r²SCAN+U predicts that V2Sr2O5 [Ama2] (remark: the magnetic order is undecided) has a largest atomic moment of 1.47 μB, a magnetisation of 0.19 T and a lead of parallel spins over the best other order of -25 meV per magnetic atom. PBEsol gives Pd2Co3V [C2/m] a largest atomic moment of 1.60 μB, a magnetisation of 0.65 T, a size of the spin polarisation at Fermi level of 34 % and a lead of parallel spins over the best other order of 4 meV per magnetic atom.